C15 LaRu2 (Fd-3m, No. 227), (111)-oriented surface
functional: RPBE
adsorption energy of H by RPBE: -0.61 eV
adsorption energy of N by RPBE: -1.02 eV
adsorption energy of H less that of N by RPBE: 0.416 eV